Crystal; Space group; Functional; Real part of the refractive index at 589 nm with the electric field perpendicular to c; Refractive index nc at 589 nm
BaMnMo2O8; #148; r2SCAN+U shifted to the HSE06 gap; 2.12; 2.05